Computed values

vdW-DF2 predicts that tetragonal NbAu4 (space group I4/m) has an average DOS within approximately ±0.4 eV of the Fermi level of 0.899 states/eV per atom.

DFT (LDA) predicts that Ca4Zn2NiRu3 (space group Cm) has an average DOS within approximately ±0.4 eV of the Fermi level of 0.648 states/eV per atom.

MS2 predicts that orthorhombic Ba2MgInAl6 (space group C222) has an average DOS within approximately ±0.4 eV of the Fermi level of 0.257 states/eV per atom.

DFT (PBEsol) predicts that rhombohedral Ge2Si3C2 (space group R3m) (at 4 GPa) has an average DOS within approximately ±0.4 eV of the Fermi level of 0.183 states/eV per atom.

DFT (r2SCAN) predicts that tetragonal YFeC (space group P4/nmm) has an average DOS within approximately ±0.4 eV of the Fermi level of 0.772 states/eV per atom and a frequency of the highest optical mode at Γ in the computed cell of 561.3 cm-1.

DFT (LDA) gives hexagonal CdB2 (space group P6/mmm) an average DOS within approximately ±0.4 eV of the Fermi level of 0.242 states/eV per atom.

DFT (LDA) gives tetragonal V3Mn2Pd (space group P4/mmm) an average DOS within approximately ±0.4 eV of the Fermi level of 0.809 states/eV per atom.

WC predicts that trigonal HfZr4WN6 (space group P3m1) has an average DOS within approximately ±0.4 eV of the Fermi level of 0.354 states/eV per atom.

OFR2 predicts that V4FeW3 (space group Im-3m) has an average DOS within approximately ±0.4 eV of the Fermi level of 0.627 states/eV per atom.

DFT (LDA) gives hexagonal WAl5 (space group P6322) an average DOS within approximately ±0.4 eV of the Fermi level of 0.185 states/eV per atom.

DFT (LDA) predicts that orthorhombic ZrAuAgZn (space group Imm2) has an average DOS within approximately ±0.4 eV of the Fermi level of 0.409 states/eV per atom.

DFT (r2SCAN) predicts that monoclinic ordered Pt3Si0.5Ge1.5 (space group C2/m) has an average DOS within approximately ±0.4 eV of the Fermi level of 0.340 states/eV per atom, a frequency of the highest optical mode at Γ in the computed cell of 266.0 cm-1 and a formation energy referenced to the Cmcm phases of Pt3Ge2 and Pt3Si2 of 8.387 meV/atom.